First-principles data

rev-vdW-DF2 run on MeSH adsorbed on bare Rh(111), coverage 1.01 per nm², intact (remark: at best metastable, as a reacted form is lower in r2SCAN+rVV10) finished: shortest adsorbate–surface S–Rh distance = 2.26 Å